DFT results

crystal, space group, system, method, remark, result
AgZn2InTe4, I-42m, "Pb incorporated on the In sublattice, 1 in 4", r2SCAN meta-GGA, doubtful, net μ_spin per cell 0.500 Bohr magnetons; maximum atom-resolved spin moment 0.061 Bohr magnetons
RbCl, R3m, "Se incorporated on the Cl sublattice (site 2 of 2), 1 in 14", DFT (PBEsol), -, net μ_spin per cell 1 Bohr magnetons
CaAl2O4, P2_1/m, "P incorporated on the O sublattice (site 2 of 4), 12.5% P", DFT-LDA, doubtful, net μ_spin per cell 0.092 Bohr magnetons; maximum atom-resolved spin moment 0.068 Bohr magnetons
ordered Zr0.75Hf0.25O2, Pmm2, "N incorporated on the O sublattice (site 1 of 6), 12.5% N", DFT-LDA, -, net μ_spin per cell 1 Bohr magnetons; maximum atom-resolved spin moment 0.272 Bohr magnetons
6H-Ba4Ta2O9, P6_3/m, "Hf incorporated on the Ba sublattice (site 2 of 3), 1 in 8", r2SCAN meta-GGA, "doubtful: the moment doesn't fit the electron count, so bands are partly filled on this k-mesh", net μ_spin per cell 0.500 Bohr magnetons; maximum atom-resolved spin moment 0.112 Bohr magnetons
rhombohedral double perovskite Ba2BiTaO6, -, "Zn incorporated on the Ta sublattice, 1 in 4", HSE06 hybrid DFT, doubtful, net μ_spin per cell 0.250 Bohr magnetons; maximum atom-resolved spin moment 0.019 Bohr magnetons
FeF3, I4_1/amd, "Co incorporated on the Fe sublattice, 1 in 8", r2SCAN+rVV10, -, net μ_spin per cell 1 Bohr magnetons; maximum atom-resolved spin moment 4.151 Bohr magnetons
RbCaVCl6, P312, "neutral native Rb interstitial, 27-atom cell", r2SCAN meta-GGA, -, net μ_spin per cell 7 Bohr magnetons; maximum atom-resolved spin moment 2.160 Bohr magnetons
Al3As2Sb, Pm, "neutral As vacancy (site 1 of 4), 48-atom cell", HSE06 hybrid DFT, doubtful, net μ_spin per cell 1 Bohr magnetons
monoclinic Lu2O3, C2/m, "P incorporated on the O sublattice (site 2 of 5), 1 in 18", r2SCAN meta-GGA, -, net μ_spin per cell 1 Bohr magnetons; maximum atom-resolved spin moment 0.371 Bohr magnetons
β-Ge3N4, -, "Mn incorporated on the Ge sublattice, 1 in 18", DSH, -, net μ_spin per cell 3 Bohr magnetons; maximum atom-resolved spin moment 3.522 Bohr magnetons
SrBi2Al2O7, R32, "neutral Bi vacancy, 48-atom cell", r2SCAN+D3(BJ), -, net μ_spin per cell 3 Bohr magnetons; maximum atom-resolved spin moment 0.735 Bohr magnetons
Ca3PBr3, Pm-3m, "Cu incorporated on the Ca sublattice, 16.7% Cu", PBEsol+D3(BJ), -, net μ_spin per cell 0.964 Bohr magnetons; maximum atom-resolved spin moment 0.296 Bohr magnetons
BeGePAs, I2_12_12_1, "neutral Be antisite on the As site, 64-atom cell", r2SCAN meta-GGA, -, net μ_spin per cell 1 Bohr magnetons; maximum atom-resolved spin moment 0.180 Bohr magnetons
NiAu2, I4/mmm, "Pd incorporated on the Au sublattice, 1 in 18", N12, doubtful, net μ_spin per cell 0.015 Bohr magnetons
CaMg6VO8, P4/mmm, "neutral vanadium antisite on the Mg site (site 2 of 3), 32-atom cell", r2SCAN meta-GGA, -, net μ_spin per cell 9 Bohr magnetons; maximum atom-resolved spin moment 2.385 Bohr magnetons
HfSnPt2S8, Cm, "Bi incorporated on the Sn sublattice, 1 in 4", r2SCAN+rVV10, -, net μ_spin per cell 1 Bohr magnetons; maximum atom-resolved spin moment 0.138 Bohr magnetons
TiGeO4, Pmmm, "Cl incorporated on the O sublattice (next to 1 Ge and 2 Ti), 1 in 24", TASK, -, net μ_spin per cell 1 Bohr magnetons; maximum atom-resolved spin moment 0.526 Bohr magnetons
LaPO4, P6222, "Sn substituting for P, 1 in 6", DFT (PBEsol), -, net μ_spin per cell 0.991 Bohr magnetons; maximum atom-resolved spin moment 0.090 Bohr magnetons
ScMnPt2, P4/mmm, "Mo incorporated on the Mn sublattice, 1 in 8", r2SCAN meta-GGA, doubtful, net μ_spin per cell 32.28 Bohr magnetons
HP-Bi2O3, -, "Si incorporated on the Bi sublattice (3-fold site), 1 in 16", DFT (PBEsol), doubtful, net μ_spin per cell 0.218 Bohr magnetons; maximum atom-resolved spin moment 0.008 Bohr magnetons
Rb2Sb2Al2O7, P-3m1, "Cl incorporated on the O sublattice (5-fold site), 1 in 14", r2SCAN+D4, -, net μ_spin per cell 1 Bohr magnetons; maximum atom-resolved spin moment 0.307 Bohr magnetons
LiFeO3, R-3, "neutral Li antisite on the Fe site, 40-atom cell", TASK, -, net μ_spin per cell 3 Bohr magnetons; maximum atom-resolved spin moment 2.719 Bohr magnetons
H4MnO2Cl2, C2/m, "S substituting for Cl, 1 in 8", DFT (PBEsol), not the ground state; doubtful: the cell isn't fully relaxed, net μ_spin per cell 19 Bohr magnetons; maximum atom-resolved spin moment 4.446 Bohr magnetons